First-principles data

tetragonal FePt(001) contact on zinc-blende ZnTe(100) by r²SCAN+rVV10 with HSE06 band edges (remark: this method failed a lab check: a barrier's change between two metals on one substrate) -> φBn 1.60 eV, φBp 0.432 eV
Imm2 Cu2GeTe3(010) on F-43m GaAs(100) by r²SCAN+rVV10 with HSE06 band edges (remark: this method failed a lab check: a barrier's change between two metals on one substrate) -> φBn 0.767 eV, φBp 0.539 eV
I41/amd Mo2N(001) on Fm-3m CoO(100) by r²SCAN+rVV10 with HSE06 band edges (remark: this method failed a lab check: a barrier's change between two metals on one substrate) -> φBn 1.60 eV, φBp 2.02 eV
Ru(0001)/Ca-terminated orthorhombic perovskite-structured CaZrO3(010) interface by r²SCAN+rVV10 with HSE06 band edges -> φBn 2.11 eV
cubic LaMg2(111) contact on tetragonal ZnCN2(110) by r²SCAN+rVV10 with HSE06 band edges (remark: this method failed a lab check: a barrier's change between two metals on one substrate) -> φBn 1.77 eV, φBp 3.15 eV
P63/mmc Nb4AlC3(0001) on P63mc CdS(0001)A by r²SCAN+rVV10 with HSE06 band edges (remark: this method failed a lab check: a barrier's change between two metals on one substrate) -> φBn 0.369 eV, φBp 1.82 eV
Au(111)/GeO2(0001) (quartz type) interface by r²SCAN+rVV10 with HSE06 band edges -> φBn 0.716 eV
single-layer WS2 supported on NbN(100) by r²SCAN+rVV10 with HSE06 band edges (remark: this method failed a lab check: a barrier's change between two contacts, against spectra) -> φBn 0.251 eV, φBp 1.82 eV